MgCd3S3Se (P3m1), -2.4% biaxial strain in the (0001) plane by AM05 => theoretical minimum direct band gap 0.985 eV